Simulation summary

| compound | case | functional | remark | result |
|---|---|---|---|---|
| bare W(110) | O atom (in C11H10Co2O5; bonded to C, and to 2 W of the surface) of the adsorbed product of the step CCTBA → CO* + C11H10Co2O5* (CCTBA dissociates at its Co-C bond), coverage 0.88 per nm² | PBEsol ΔSCF on r2SCAN+rVV10 geometries | not checked against measurements; the product may have lower forms | ΔEB(O 1s) + Φ(adsorbate-free surface), relative to gaseous Co2(CO)6(HC≡CtBu), O bonded to C -2.99 eV |
| dimer-reconstructed Ge(100)-(2×1) surface with each dimer atom capped by one H | etch step (*Ge)2GeI2 + I(g) → (*Ge)GeI3 + *Ge• (I• breaking the Ge-Ge back bond; once the site has reacted with 1 HI), 1.28 nm² cell | r2SCAN+rVV10 | a structure isn't fully relaxed; its electronic state is in doubt; the saddle may be that of another motion | zero-point correction to the activation barrier (from an intermediate) 0.00 eV |
| interstitial O defect near the a-Al₂O₃/β-Ga₂O₃ interface with (2̄01) orientation | 0.7 Å into the β-Ga2O3 from interface 1, bonded to 1 Al + 1 Ga + 1 O at charge +1, bonded to 3 Al at charge -2, Fermi level at the VBM of β-Ga2O3, against O2 molecules | HISS | one site in one model; not checked against measurements | formation energy (q = +1) -0.08 eV; formation energy (q = 0) 1.69 eV |
| a-InGaZnO (In:Ga:Zn = 1:3:6) | O atom (bonded to 4 Zn at 1.89 to 2.05 Å), defect-free, quenched sample 7 | r2SCAN with semicore states | such values missed their lab check; a learned potential made the glass | ¹⁷O quadrupole coupling constant (C_Q) -1.93 MHz |
| gaseous WFCl4 | name: tetrachlorofluorotungsten | binary-encounter-Bethe (BEB) theory on G0W0 levels//ωB97X-D3(BJ) | not checked against measurements | electron-impact ionization rate constant (Maxwellian EEDF, Te = 2 eV) 3.6e-16 m³/s; electron-impact ionization rate constant (Maxwellian EEDF, Te = 3 eV) 3.3e-15 m³/s; electron-impact ionization rate constant (Maxwellian EEDF, Te = 5 eV) 2.4e-14 m³/s; electron-impact ionization rate constant (Maxwellian EEDF, Te = 10 eV) 1.3e-13 m³/s |
| protonolysis reaction MoF₅ + HN(CH₃)₂ → Mo(N(CH₃)₂)F₄ + HF in the gas phase | - | PBE0-D3(BJ)//ωB97X-D3(BJ) | the same calculation in ωB97M-V missed its lab check on transition metals' reaction enthalpies | enthalpy of reaction at 298 K -56.9 kJ mol⁻¹ |
| Mo(110), with half a layer of O in threefold hollows (2×1) | surface Mo atom (bonded to 2 O and 10 Mo, and to O of the adsorbate; 1.1 Å below the adsorbate-free surface's top heavy atom) beside reacted BuPO3H2 (split into C4H10O3P (on Mo) and H (on O)), coverage 0.55 per nm² | RPBE ΔSCF on r2SCAN+rVV10 geometries | its lab check passed, but had no case like this; other products may be lower | BE(Mo 3d5/2) relative to the Fermi edge with single-line experimental calibration 228.33 eV; EB(Mo 3d5/2) − EB(substrate Mo 3d5/2) 0.43 eV |
| hydroxylated monoclinic HfO₂(1̄11) surface (2.3 terminal OH/nm², 2.3 bridging OH/nm²) | surface Hf atom (bonded to 6 O, and to Cl of the adsorbate; 1.9 Å below the adsorbate-free surface's top heavy atom; one of 3 alike) beside reacted GeCl4 (split into Cl3Ge (on Hf and O) and Cl (on Hf)), coverage 0.76 per nm² | HSE06 ΔSCF on r2SCAN+rVV10 geometries | its lab check passed, but had no case like this; other products may be lower; less sure for a transition metal in a compound | EB(Hf 4f7/2) − EB(substrate Hf 4f7/2) 0.09 eV |
| NH₂/NH-terminated β-Si₃N₄(0001) (6.0 NH₂/nm², 6.0 NH/nm²) | etch step (*N)2(*NH)TiF + HF(g) + H2O(g) → (*N)2TiF2···*NH2 + H2O(g) (HF adding across the Ti-N back bond (to *NH), with H2O as the proton's relay; Ti in place of the reacting Si atom), 1.50 nm² cell | HSE06-D3(BJ)//r2SCAN+rVV10 with a ωB97M-V cluster correction | not checked against measurements | E_coads (both molecules before reaction, negative when bound) -1.39 eV |
| gas-phase addition Mo((CH3)3CN)2Cl2 + HCl → Mo((CH3)3CNH)((CH3)3CN)Cl3 | - | transition-state theory with Eckart tunneling on ωB97M-V//ωB97X-D3(BJ) | not checked against measurements; may be far slower at low pressure | log10 of the reaction efficiency k/k_coll at 100 °C in the high-pressure limit -6.2; log10 of the reaction efficiency k/k_coll at 200 °C in the high-pressure limit -5.8; log10 of the reaction efficiency k/k_coll at 300 °C in the high-pressure limit -5.6; log10 of the reaction efficiency k/k_coll at 400 °C in the high-pressure limit -5.4 |
| In-Ga-O in the amorphous phase (In:Ga at. ratio 2:1) | O atom (bonded to 1 In and 2 Ga at 1.89 to 2.13 Å), defect-free, quenched sample 6 | LAK on r2SCAN geometries | such values missed their lab check; a learned potential made the glass | ¹⁷O quadrupole coupling constant (C_Q) 4.52 MHz |
| α-cristobalite SiO2(101) with 4.9 single silanols per nm² | band of the twist of CH2 bonded to C and Zn (mixed with the rock of CH3 bonded to C; one mode per cell) at the reacting site after the step Hf-O-H* + ZnEt2 → Hf-O-ZnEt* + C2H6 (earlier: HfCl4 binds at O-H and loses Cl as HCl, then H2O replaces the grafted group's Cl with OH, releasing HCl (three times)), 1.6 nm² cell | PBEsol | not checked against measurements; another conformer than in r2SCAN+rVV10; the product may have lower forms; rough, from few k-points | in-plane infrared intensity Ix + Iy per cell 2.3 km/mol |